Formula  Symmetry  Case  Theory  Remark  Result
added Li atom in a-Al₂SiO₅  -  Fermi level at mid-gap  PBEsol on r2SCAN geometries  not checked against measurements; a learned potential made the glass  most stable charge state 1 e
Si  Fd-3m, No. 227  zinc interstitial at the 30° Shockley partial, Burgers vector 1/6⟨112⟩, line along ⟨110⟩, glide plane (111), core structure: glide set, with its core atoms paired along the line, one defect per 15.4 Å of line  HSE06 on r2SCAN geometries  not checked against measurements  lowest-formation-energy charge state in the dislocation core, EF at midgap 0.00 e; equilibrium charge state q in the bulk for EF = E_VBM + Eg/2 1 e; core-site defect level (+1/0) above bulk Ev 0.27 eV; Fermi level above the bulk VBM at which the defect in the bulk changes between charge states +2 and +1 0.34 eV; Fermi level above the bulk VBM at which the defect in the bulk changes between charge states +1 and 0 0.74 eV
an extra Sn atom in amorphous SiO2  -  Fermi level at mid-gap  DD-PBE0 on r2SCAN geometries  not checked against measurements; a learned potential made the glass  most stable charge state 1 e
added Sn atom in a-AlN  -  Fermi level at mid-gap  r2SCAN  not checked against measurements; a learned potential made the glass  most stable charge state 1 e
an extra In atom in amorphous SiOₓ with x = 1.5  -  Fermi level at mid-gap  DD-PBE0 on r2SCAN geometries  not checked against measurements; the glass is a bond-switching model  most stable charge state 1 e
an extra Mg atom in amorphous SiO2  -  Fermi level at mid-gap  r2SCAN  not checked against measurements; a learned potential made the glass  most stable charge state 2 e
interstitial Ag atom in hydrogenated amorphous silicon containing 10 at.% hydrogen  -  Fermi level at mid-gap  DD-PBE0 on r2SCAN geometries  not checked against measurements; a learned potential made the glass; no lower charge was tried  most stable charge state -1 e
one Mg interstitial in organosilicate glass (SiCOH) with one CH3 per Si  -  Fermi level at mid-gap  HSE06 on r2SCAN geometries  not checked against measurements; the glass is a bond-switching model  most stable charge state 2 e